Computed values

When Li3TlTe2Se (P4/mmm, #123) is calculated with PET-MAD-S 1.6 (machine-learned potential) (remark: doubtful: the cell and its end members may not have kept one structure), the energy of mixing from Li3TlTe3 and Li3TlSe3 in the Pm-3m structure is 21.12 meV/atom.